formula & symmetry & method & calculated band-gap energy [eV] \\
\hline
CaLaV$_{2}$O$_{6}$ & Pm & HSE & 1.58 \\
Pd$_{2}$BiTe & P$\bar{6}$m2 & r²SCAN & 0.00 \\
FeNiRhGa & F$\bar{4}$3m & HSE & 0.00 \\
SrBi$_{2}$PtO$_{6}$ & R3 & r²SCAN & 1.67 \\
parawollastonite (monocalcium silicate) & - & HSE & 6.71 \\
MgGa2SnAs4 & I-42m & HSE & 1.17 \\
IrAs3O9 & P-1 & HSE & 2.60 \\
MgMnVO$_{4}$ & C222$_{1}$ & HSE & 2.67 \\
Rb2SrU2S7 & I4/mmm & HSE & 1.97 \\
NiRuZnGe & Pmmm & HSE & 0.00 \\
SrZr(PO$_{4}$)$_{2}$ & P$\bar{1}$ & HSE & 6.10 \\
Ce$_{2}$VCdAs$_{2}$O$_{2}$ & P$\bar{4}$m2 & HSE & 0.00 \\